Compound & Symmetry & Case & Functional & Reaction energy for hydrolysis to H2S [eV per H₂O] \\
\hline
CsAlS2 & C2/c & anion: S & r²SCAN+rVV10 & -1.03 \\